Calculated properties

ZrPd14Au [P4/mmm], neutral Pd vacancy (site 3 of 5), 32 atoms per supercell / HSE06 / density of states N(E) averaged over approximately E_F ± 0.4 eV 0.840 states/eV per atom
ScZr4Ru5 [P4/mmm], (110) surface, 6.8 Å film / PBEsol / density of states N(E) averaged over approximately E_F ± 0.2 eV 1.005 states/eV per atom
Pb2MgGeSe2S2 [C2] / HSE06 (remark: doubtful: the cell and its end members may not have kept one structure) / E_mix (ref. Pb2MgGeS4 and Pb2MgGeSe4, both Pmm2) 5.524 meV atom⁻¹
Sc7P3 [P63mc], W substituting for Sc (site 1 of 3), 1 of 28 replaced / HSE06 / density of states N(E) averaged over approximately E_F ± 0.4 eV 0.526 states/eV per atom
Hf3Zr4N7 [R3], neutral Zr vacancy (site 1 of 2), 28-site supercell, all Δμ = 0 relative to the elemental phases / r²SCAN (remark: doubtful) / defect formation energy 1.88 eV
YPd6Cu6 [C2/m], Cd substituting for Pd (site 3 of 3), 1 in 12 / r2SCAN+SOC / density of states N(E) averaged over approximately E_F ± 0.4 eV 0.333 states/eV per atom
Mg2CdZnSe4 [P3m1] / AK13 / calculated largest E_g near the Fermi energy 2.679 eV / calculated E_gap (HOMO-LUMO) 2.679 eV
CsK2OsO4 [I-4m2] / PBEsol / polycrystalline transverse sound velocity 1.822 km s⁻¹ / elastic-constant Debye temperature T_D 225.3 K
CoIrSb2P2 [Pc] / sX-LDA / calculated bandgap 0.19 eV
Bi2SSe2, neutral Se vacancy (6-fold site) in a sheet, 35 atoms per supercell / GAM (remark: doubtful) / electron affinity χ 4.95 eV
MgTi5 [P-6m2] / HSE06 / calculated bandgap 0.00 eV
BaFe2Si2 (101) surface [I4/mmm], slab thickness = 15.2 Å / PET-OMat-S (machine-learned potential) / surface energy σ 1.13 J/m2